DFT results

We ran DFT (r2SCAN) on Ti4N5 in I4/m and found that its density ρ is 4.74 g/cm3, its ΔE vs. competing phases is 43 meV atom⁻¹, its crystal binding energy relative to isolated atoms is 6.47 eV per atom and its DOS at EF is 0.22 per eV per atom.
We ran DFT (r2SCAN) on hexagonal Co₃InSn₂ in P6/mmm and found that its density ρ is 8.53 g/cm3, its ΔE vs. competing phases is 34 meV atom⁻¹, its crystal binding energy relative to isolated atoms is 3.82 eV per atom and its DOS at EF is 0.31 per eV per atom.